Computed values

formula  symmetry  functional  result
Ba2CaGeTe4  P2/m  SevenNet-l3i5 (machine-learned potential)  bulk modulus 31 GPa
BaCdSe2O6  R-3, no. 148  SCAN+rVV10  reciprocal of the direction-averaged inverse hole effective mass 2.667 m_0